Calculated properties

ScGaO3 [R32] by GLLB-SC (remark: doubtful) → hole mass (harmonic mean over directions) 1.711 m_e
CsMo2O6 [Fd-3m] by PBE → formation energy -1.99 eV per atom
cesium germanium triiodide [R3m], +1% biaxial strain in the (11-20) plane by PBEsol → strain normal to the (11-20) plane -0.626 %
2H-tin disulfide [P-3m1], +2% uniaxial strain along [1-100], other dimensions held by PBEsol+D3 → lowest optical phonon at the zone centre (negative if imaginary) 201.0 cm⁻¹
ordered Mg0.375Zn0.625O [P3m1] by HSE06@PBE → theoretical smallest direct gap 3.141 eV
Y2HfSiO7 [Cm] by LAK (remark: doubtful: it includes the strain energy of another functional's geometry) → formation energy -3.69 eV per atom
MoVS2Se2 [P3m1], -2.4% biaxial strain in the (0001) plane by PBE+D3(BJ) → magnetic moment 0.13 μB per atom
Fe3Co2 [P4/mmm] by PBE → volume 11.5 Å³ per atom
HfSSe [P3m1], -4.5% uniaxial strain along [0001] by rev-vdW-DF2 → lowest optical phonon at the zone centre (negative if imaginary) 107.3 cm⁻¹
tetragonal scheelite NaO4I by GW (G0W0@PBE) → theoretical smallest direct gap 4.365 eV
ordered W0.75Mo0.25S0.5Se1.5 [Pm], +3% uniaxial strain along [010] by PBE+D3(BJ) → volume 19.6 Å³ per atom
β-germanium nitride [P6_3/m], +3% uniaxial strain along [0001] by SevenNet-l3i5+D3(BJ) (machine-learned potential) → energy relative to the unstrained cell 10.87 meV/atom, uniaxial stress, positive in tension 9.114 GPa
RuPt [P4/mmm] by LDA → volume 13.8 Å³ per atom
In2AlP3 [P3m1] by PET-OMat-S (machine-learned potential) → bulk modulus 65 GPa
ordered PbTe0.5S0.5 [Ima2], on the lattice of Hg2TeS by TPSS → density of states within about 0.2 eV of the Fermi level 0.284 states/eV per atom
ordered Ge0.25Si0.75C [Cm] by PBEsol → theoretical smallest direct gap 2.675 eV
Ga4SnO8 [C2/m] by PBEsol → hole mass (harmonic mean over directions) 2.873 m_e
AuHO [Aem2], -2.4% biaxial strain in the (100) plane by r2SCAN+D3(BJ) → volume 12.0 Å³ per atom
NbSiC2 [P3m1], +2.4% uniaxial strain along [0001], other dimensions held by r2SCAN → mean distance to the nearest neighbour 1.989 Å, shortest distance from C to its first shell of neighbours 1.918 Å, longest distance from C to its first shell of neighbours 2.226 Å
ordered InP0.5Sb0.5 [P3m1] by PBEsol → density of states within about 0.2 eV of the Fermi level 0.058 states/eV per atom
ZnGe2HfO5 [P3m1] by r2SCAN+rVV10 → elastic constant C33 29.52 GPa, elastic constant C44 3.59 GPa, Poisson's ratio (Hill average) 0.353
Sn2Ge2SeTe3, sheet, +1.6% biaxial strain in its plane by LDA → electron effective mass 0.37 electron masses
Nb2MoReS8 [Pmm2], -1.6% uniaxial strain along [100] by GFN1-xTB (tight binding) → volume 16.0 Å³ per atom
Al5BN6 [P3m1], at 5 GPa by MACE-MPA-0 (machine-learned potential) → volume 9.7 Å³ per atom